DFT results

| Formula | Symmetry | System | Functional | Result |
|---|---|---|---|---|
| cubic LiCaH3 | No. 221 | - | PBEsol | mass per unit volume 1.816 g/cm3; nearest-neighbor distance averaged over all atoms 1.937 Å; a 3.577 Å; avg. NN distance at the Ca site (12 neighbors) 2.529 Å |
| trigonal RbFeO6I | No. 149 | P = 10 GPa | HSE06 | mass per unit volume 4.996 g/cm3; nearest-neighbor distance averaged over all atoms 1.941 Å; shortest center-to-vertex distance in the Fe coordination polyhedron 1.852 Å; longest Fe–neighbour distance in the first coordination sphere 1.852 Å; volumetric strain -13.12 % |
| tetragonal NbV4Pd5 | No. 123 | - | r2SCAN | mass per unit volume 9.579 g/cm3; nearest-neighbor distance averaged over all atoms 2.696 Å; a 2.697 Å; cell length c 19.75 Å; avg. NN distance at the Pd site (12 neighbors) 2.730 Å |
| tetragonal Sr2TiPt4Ga3 | No. 115 | - | PBEsol | mass per unit volume 10.47 g/cm3; nearest-neighbor distance averaged over all atoms 2.686 Å; a 4.164 Å; cell length c 11.10 Å; avg. NN distance at the Ti site (8 neighbors) 2.764 Å |
| Hf4AlC2As | P-6m2 | - | r2SCAN | mass per unit volume 10.80 g/cm3; nearest-neighbor distance averaged over all atoms 2.432 Å; a 3.339 Å; cell length c 13.38 Å; avg. NN distance at the Al site (12 neighbors) 3.169 Å |
| tetragonal CaWMnP2 | No. 119 | - | PBEsol | mass per unit volume 7.001 g/cm3; nearest-neighbor distance averaged over all atoms 2.509 Å; a 3.922 Å; cell length c 10.51 Å; avg. NN distance at the W site (4 neighbors) 2.371 Å |
| trigonal TaMoCo | No. 156 | - | r2SCAN | mass per unit volume 12.20 g/cm3; nearest-neighbor distance averaged over all atoms 2.692 Å; a 2.767 Å; cell length c 6.894 Å; avg. NN distance at the Ta site (12 neighbors) 2.818 Å |
| cubic MnAuCoGe | No. 216 | - | r2SCAN | mass per unit volume 10.63 g/cm3; nearest-neighbor distance averaged over all atoms 2.689 Å; a 6.210 Å; avg. NN distance at the Au site (8 neighbors) 2.689 Å |
| rhombohedral CuSb2PtO6 | No. 146 | - | PBEsol | mass per unit volume 7.838 g/cm3; nearest-neighbor distance averaged over all atoms 2.017 Å; a 5.604 Å; cell length c 13.98 Å; avg. NN distance at the Sb site (6 neighbors) 2.282 Å |
| tetragonal TaAgGa2 | No. 123 | - | r2SCAN | mass per unit volume 11.05 g/cm3; nearest-neighbor distance averaged over all atoms 2.798 Å; a 4.127 Å; cell length c 3.778 Å; avg. NN distance at the Ag site (12 neighbors) 2.838 Å |
| Lu3InC | Pm-3m | +0.8% biaxial strain in the (110) plane | r2SCAN | mass per unit volume 9.870 g/cm3; nearest-neighbor distance averaged over all atoms 2.586 Å; shortest center-to-vertex distance in the Lu coordination polyhedron 2.389 Å; longest Lu–neighbour distance in the first coordination sphere 2.402 Å; strain along the (110) plane normal -0.330 % |
| orthorhombic Ti2TaAl3 | No. 65 | - | r2SCAN | mass per unit volume 6.126 g/cm3; nearest-neighbor distance averaged over all atoms 2.808 Å; a 3.987 Å; lattice constant b 11.93 Å; cell length c 4.077 Å; avg. NN distance at the Ta site (12 neighbors) 2.838 Å |